Task: estimate the r²SCAN result for the Cu5Pt7(0 1 0) surface (space group No. 12) (8.1 Å film).
Answer: electronic DOS in a window of about ±0.2 eV centered on the Fermi energy 1.107 states/eV per atom

Q: What does r²SCAN give for the (001) surface of LaGa3 (space group C2/m) (13.9 Å film)?
A: The electronic DOS in a window of about ±0.2 eV centered on the Fermi energy is 0.320 states/eV per atom.

Q: What does r²SCAN give for rutile tungsten(IV) oxide?
A: The electronic DOS in a window of about ±0.2 eV centered on the Fermi energy is 0.240 states/eV per atom.

Task: estimate the HSE result for the Ga2RuCa(11-20) surface (space group No. 166) (8.4 Å film).
Answer: electronic DOS in a window of about ±0.2 eV centered on the Fermi energy 0.425 states/eV per atom

Q: What does HSE give for ScAgSn (space group P-6m2)?
A: The electronic DOS in a window of about ±0.2 eV centered on the Fermi energy is 0.387 states/eV per atom and the mean carrier speed at the Fermi energy is 6.970 10⁵ m/s.

Task: estimate the GGA-PBEsol result for the (010) surface of Sc6BiSe3 (space group P21/m) (3.8 Å film).
Answer: electronic DOS in a window of about ±0.2 eV centered on the Fermi energy 1.491 states/eV per atom

Q: What does BLYP give for the Cu2Ag2Co3(1 0 0) surface (space group No. 107) (5.3 Å film)?
A: The electronic DOS in a window of about ±0.2 eV centered on the Fermi energy is 0.904 states/eV per atom, the near-EF spin polarization is -65.16 % and the largest local magnetic moment (spin contribution) is 1.881 Bohr magnetons.

Task: estimate the GGA-PBEsol result for the NiFeZrSi2(1 0 0) surface (space group No. 119) (7.4 Å film).
Answer: electronic DOS in a window of about ±0.2 eV centered on the Fermi energy 0.931 states/eV per atom

Q: What does r²SCAN give for the Al2CuNi(1 1 0) surface (space group No. 123) (4.1 Å film)?
A: The electronic DOS in a window of about ±0.2 eV centered on the Fermi energy is 0.322 states/eV per atom.

Q: What does r²SCAN+SOC give for EuC2 (space group I4/mmm)?
A: The electronic DOS in a window of about ±0.2 eV centered on the Fermi energy is 1.447 states/eV per atom, the largest local magnetic moment (spin contribution) is 6.298 Bohr magnetons and the magnitude of the largest atomic orbital magnetic moment is 0.503 Bohr magnetons.

Q: What does PBEsol+SOC give for a film, in (100) orientation, of chromium diphosphide (about 7 Å thick, with W for the outermost Cr)?
A: The electronic DOS in a window of about ±0.2 eV centered on the Fermi energy is 0.554 states/eV per atom.

Q: What does r²SCAN+D3(BJ)-ATM+SOC give for the (001) surface of HfNbAg (space group P4/nmm) (9.6 Å film)?
A: The electronic DOS in a window of about ±0.2 eV centered on the Fermi energy is 1.340 states/eV per atom.

Q: What does rVV10 give for an atomically thin sheet of ZrHfSeTe3 (space group No. 8) (2 layers)?
A: The electronic DOS in a window of about ±0.2 eV centered on the Fermi energy is 0.206 states/eV per atom.

Q: What does r²SCAN give for a film, in (010) orientation, of YBa2S3 (about 13 Å thick (on the ordered crystal's own axes), with Te for the outermost S)?
A: The electronic DOS in a window of about ±0.2 eV centered on the Fermi energy is 0.374 states/eV per atom.

Task: estimate the r²SCAN result for the CoIr(0001) surface (space group No. 166) (8.3 Å film).
Answer: electronic DOS in a window of about ±0.2 eV centered on the Fermi energy 0.867 states/eV per atom, near-EF spin polarization -47.84 % and largest local magnetic moment (spin contribution) 2.167 Bohr magnetons

Task: estimate the r²SCAN result for the RhTi2(0 0 1) surface (space group No. 63) (10.9 Å film).
Answer: electronic DOS in a window of about ±0.2 eV centered on the Fermi energy 1.068 states/eV per atom